## trigonal Cd$_{2}$HgS$_{4}$Zn (P3m1), +0.8% biaxial strain in the (0001) plane
DFT-PBE results
m$_{h}$* (harmonic average over directions): 0.271 m_e
strain energy per atom: 0.776 meV per atom
average in-plane normal stress (+ tensile, − compressive): 0.723 GPa

## rutile stannic oxide (P4$_{2}$/mnm), +2% uniaxial strain along [100]
PBE+D3 results
m$_{h}$* (harmonic average over directions): 1.762 m_e

## Cs2CdPbBr6 (Fm-3m), +2% biaxial strain in the (001) plane, other dimensions held
LAK results
m$_{h}$* (harmonic average over directions): 0.558 m_e

## HfSnS4 (P3m1)
rev-vdW-DF2 results
m$_{h}$* (harmonic average over directions): 0.860 m_e
polycrystalline shear modulus in the Voigt-Reuss-Hill approximation: 22.15 GPa
Hill-averaged Young's modulus: 55.12 GPa
elastic stiffness c11: 132.1 GPa
elastic stiffness c12: 29.75 GPa

## tetragonal scandium orthophosphate (I$\bar{4}$)
PBE+D3(BJ)-ATM results
remark: doubtful
m$_{h}$* (harmonic average over directions): 2.975 m_e

## Si2CO6 (C2), -2.4% uniaxial strain along [010]
DFT-PBE results
m$_{h}$* (harmonic average over directions): 2.949 m_e

## orthorhombic Hf$_{2}$MgO$_{5}$ (Cmcm)
DFT-PBEsol results
remark: doubtful
m$_{h}$* (harmonic average over directions): 0.999 m_e

## antifluorite potassium monoxide (Fm$\bar{3}$m)
TASK results
remark: doubtful
m$_{h}$* (harmonic average over directions): 6.670 m_e